formula  case  functional  remark  result
first transition state in the aqueous cleavage of the B-O bond of B(OH)2-OSi(OH)3 (a cluster model of borosilicate glass) by acid hydrolysis with H3O⁺  4 further explicit waters, etchant at 1 mol/L, associative path; at this point: B-O forms  B3LYP-D4/C-PCM  -  boron–oxygen separation along the bond to the leaving group 1.390 Å; imag. freq. (abs. value) 207 1/cm; boron–oxygen separation along the forming bond 2.053 Å; angle of the bond being formed to the leaving-group bond 100 degrees
Mn solute at the (202̄1)[12̄10] symmetrical tilt grain boundary in hcp Ru  Ru substitutional site, 1.2 Å off the boundary plane, 1 solute/0.72 nm²  r²SCAN  this method missed its lab check  energy of the segregated solute minus that of the solute on a substitutional site in bulk Ru -0.10 eV
amorphous In-Ga-Zn oxide (In:Ga:Zn = 1:3:2)  In atom (bonded to 6 O; 2.04 Å from the defect) at an O vacancy (charge +2; the missing O was bonded to 1 In, 2 Ga and 1 Zn; nearest metals In at 2.0 Å, Ga at 2.3 Å, Zn at 2.4 Å, Ga at 2.4 Å and In at 2.7 Å)  LAK on r²SCAN geometries  such values missed their lab check, which had only other elements; a learned potential made the glass; includes a lasting rearrangement of the glass  ¹¹⁵In quadrupolar coupling constant C_Q 250 MHz
amorphous In-Ga-Zn-O (In:Ga:Zn = 1:4:1)  In atom (bonded to 6 O; 3.97 Å from the defect) at an O vacancy (charge 0; the missing O was bonded to 3 Ga; nearest metals Ga at 1.2 Å, Ga at 1.7 Å, Ga at 3.0 Å, Zn at 3.1 Å and Ga at 3.5 Å)  HSE06 on r²SCAN geometries  such values missed their lab check, which had only other elements; a learned potential made the glass  ¹¹⁵In quadrupolar coupling constant C_Q -171 MHz